Computed values

Ba5Au2O8 in I4/mmm; HSE06 hybrid DFT; theoretical largest E_g near the Fermi energy: 2.849 eV; theoretical occupied-unoccupied gap: 2.849 eV